Sb2TeSe2 (R-3m) by r²SCAN+D4 => ΔE$_{f}$ -0.19 eV atom⁻¹
Na$_{2}$ZnSe$_{2}$ (Cmc2$_{1}$) by r²SCAN+rVV10 => ΔE$_{f}$ -1.11 eV atom⁻¹
Zr$_{3}$PdPt$_{2}$Sn$_{3}$ (P3m1) by r²SCAN+rVV10 => ΔE$_{f}$ -1.06 eV atom⁻¹
NaCa$_{3}$NbN$_{4}$ (P$\bar{1}$) by r²SCANh => ΔE$_{f}$ -1.16 eV atom⁻¹
ThAsSe (P4/nmm) by r2SCAN => ΔE$_{f}$ -1.64 eV atom⁻¹
Na$_{3}$Li$_{3}$Te$_{2}$F$_{2}$ (R$\bar{3}$m) by HSE06+D3 => ΔE$_{f}$ -1.87 eV atom⁻¹
NaGe (Cmcm) by r2SCAN => ΔE$_{f}$ -0.17 eV atom⁻¹
2H-YCuO$_{2}$ (P6$_{3}$/mmc) by HSE06 => ΔE$_{f}$ -2.53 eV atom⁻¹
T2-phase Ta$_{5}$GeB$_{2}$ by PBE => ΔE$_{f}$ -0.59 eV atom⁻¹
TlF-I by r2SCAN => ΔE$_{f}$ -1.88 eV atom⁻¹ [expt.: TlF (Pbcm): formation enthalpy -324.7 kJ/mol, or -1.683 eV/atom (298 K)]
LaSiH (Cmcm) by r2SCAN => ΔE$_{f}$ -0.81 eV atom⁻¹
ScCdAsSe (P3m1) by HSE06+D3 => ΔE$_{f}$ -1.09 eV atom⁻¹